DFT results

Formula	Symmetry	System	Functional	Remark	Result
Ti2ReS3Se3	Cm, monoclinic	-	rVV10	-	formation energy per atom -0.90 eV/atom
RbPrMnS4	P21/c	-	DFT-PBE	-	formation energy per atom -1.51 eV/atom
Mo2B	P-31m, trigonal	-	SevenNet-l3i5 (machine-learned potential)	without LO-TO splitting	maximum zone-center phonon frequency (no LO-TO splitting) 721 cm⁻¹
TaTi2	Cmmm, orthorhombic	-	DFT-r2SCAN	-	calculated electronic band gap 0.00 eV
Mn6S3SeTe2	Cm, monoclinic	constrained to the Zn6S3SeTe2 lattice	DFT-HSE06	doubtful: the cells may differ in a second way, such as a distortion that only some of them made, so their differences needn't come from the stated change	magnetic moment 2.33 μB per atom
Pb2SiC	R3m, rhombohedral	-	DFT-PBEsol	-	mean atomic volume 21.2 Å3/atom
Cs2CaPbBr6	Fm-3m, cubic	-	PET-OMAD-S (machine-learned potential)	without LO-TO splitting	maximum zone-center phonon frequency (no LO-TO splitting) 198 cm⁻¹
SrCu2GeSe4	P3221, trigonal	-	WC	-	orientationally averaged effective hole mass (harmonic average) 0.273 m0
Fe2CoCuB4	Imm2, orthorhombic	-2.4% uniaxial strain parallel to [100]	MACE-MPA-0 (machine-learned potential)	-	mean atomic volume 7.8 Å3/atom
FrRbNaSb	P-3m1, trigonal	-	PET-MAD-S 1.6+D3(BJ) (machine-learned potential)	-	mean atomic volume 43.1 Å3/atom
CaPdO3	P63mc, hexagonal	-	DFT-r2SCAN	-	formation energy per atom -1.51 eV/atom
HfNi4Au	F-43m	-	DFT-r2SCAN	-	formation energy per atom -0.43 eV/atom
Ti2BiSb3	Fmm2, orthorhombic	(001) biaxial strain, ε = +0.5%	DFT-r2SCAN	-	maximum first-shell Bi–neighbour separation r_max 2.985 Å; out-of-plane strain normal to (001) -0.307 %
monoclinic Cu2GeS3	Cc	-	DFT-HSE06	-	mean atomic volume 18.6 Å3/atom
MgCdZn2S4	I-42m, tetragonal	(001) biaxial strain, ε∥ = +2.25%, ε⊥ = 0	DFT-PBEsol	-	orientationally averaged effective hole mass (harmonic average) 0.420 m0; strain energy 8.556 meV atom⁻¹; mean biaxial stress (tension positive) 2.942 GPa
Cu7Pd2	P-31m, trigonal	constrained to the Ni7Pd2 lattice	DFT-r2SCAN	-	mean density of states in a window of roughly ±0.2 eV centred on EF 0.326 states/eV per atom